DFT results

r²SCAN run on tetragonal VW₅Ir₂Pt₄ (I4̄m2) finished: net magnetic moment = 0.0 μB/atom
r²SCAN+rVV10 run on monoclinic Ba₂PdH₄ (P2₁/c), neutral Vac(Ba) finished: change of the net moment by a vacancy = 0.00 μB
r²SCAN run on hexagonal Hf₆Pb₃C₄ (P6̄m2), (0001)-oriented surface finished: work function = 4.8 eV
r²SCAN run on tetragonal RuPt₈ (I4/mmm) finished: shear modulus = 81 GPa, Young's modulus = 221 GPa